Simulation summary

monoclinic HfO$_2$ (space group P2$_1$/c), hafnium-site tin (SnHf), spin state with total moment 1 μB for defect charge +1 and 0 μB for defect charge 0 by HISS (remark: the host also self-traps holes; from an extrapolated curve; such barriers missed their lab check, and real ones can be far lower) → Marcus capture barrier (hole capture at charge 0) 0.09 eV
Si-I, zinc–platinum defect pair (ZnSi–PtSi), spin state with total moment 0 μB for defect charge 0 and 1 μB for defect charge -1 by HISS (remark: such barriers missed their lab check, and real ones can be far lower) → Marcus capture barrier (electron capture at charge 0) 0.05 eV, Marcus capture barrier (hole capture at charge -1) 1.17 eV